Calculated properties

We ran r2SCAN+SOC on the (101) surface of Ba9Ga4 in I4/m (10.4 Å film) and found that its calculated VBM–CBM gap is 0.0 eV.
When a (110) slab of AgCu₅Zn₄ intermetallic in P4/mmm, #123 (4.2 Å slab) is calculated with GAM, the calculated VBM–CBM gap is 0.0 eV.
When a (100) slab of magnesium cadmium selenide MgCd₄Se₅ in I-4, #82 (4.8 Å slab) is calculated with HSE, the calculated VBM–CBM gap is 2.4 eV.
When the (110) surface of PtNiSb4 in P2/m (12.6 Å film) is calculated with HSE, the calculated VBM–CBM gap is 0.0 eV.